Formula & Method & Remark & Electron injection barrier [eV] & Hole injection barrier [eV] \\
\hline
SrZrN₂ (101̄4) covered by TiC (100) & r²SCAN+rVV10 with HSE06 band edges & this method failed a lab check: a barrier's change between two metals on one substrate & 0.561 & 0.586 \\
AlInP₂ (001) [zincblende (100)] covered by PaAs₂ (001) & r²SCAN+rVV10 with HSE06 band edges & this method failed a lab check: a barrier's change between two metals on one substrate & 1.35 & 0.835 \\
P-6m2 WN(10-10) on Pnma CaZrO3(010), fit 2 & r²SCAN+rVV10 with HSE06 band edges & this method failed a lab check: a barrier's change between two metals on one substrate & 1.56 & 4.07 \\
P6/mmm NbAu2(10-10) on I41/amd GdVO4(100) & r²SCAN+rVV10 with HSE06 band edges & this method failed a lab check: a barrier's change between two metals on one substrate; 4f levels left out & 0.402 & 4.06 \\
AlAs (111)A covered by Ti₂AlC (0001) & r²SCAN+rVV10 with HSE06 band edges & this method failed a lab check: a barrier's change between two metals on one substrate & 0.592 & 1.39 \\
ML GeSe supported on W (100) & r²SCAN+rVV10 with HSE06 band edges & the sheet didn't stay whole; this method failed a lab check: a barrier's change between two contacts, against spectra & 0.933 & 0.937 \\
Rb₂Te (110) covered by Au (100), fit 3 & r²SCAN+rVV10 with HSE06 band edges & this method failed a lab check: a barrier's change between two metals on one substrate & 0.940 & 1.58 \\
InGaSb₂ (001) [zincblende (100)] covered by LaPd₃ (100) & r²SCAN+rVV10 with HSE06 band edges & this method failed a lab check: a barrier's change between two metals on one substrate & 0.206 & -0.0938 \\
KF (100) covered by ScS (100) & r²SCAN+rVV10 with HSE06 band edges & this method failed a lab check: a barrier's change between two metals on one substrate & 0.205 & 8.20 \\
ScN (100) covered by TaB₂ (101̄2) & r²SCAN+rVV10 with HSE06 band edges & this method failed a lab check: a barrier's change between two metals on one substrate & 0.109 & 0.814 \\
ZnSe (110) covered by Na (110) & r²SCAN+rVV10 with HSE06 band edges & this method failed a lab check: a barrier's change between two metals on one substrate & 0.306 & 2.04 \\
Ge (111) covered by Ca (111) & r²SCAN+rVV10 with HSE06 band edges & this method failed a lab check: a barrier's change between two metals on one substrate & 0.319 & 0.352 \\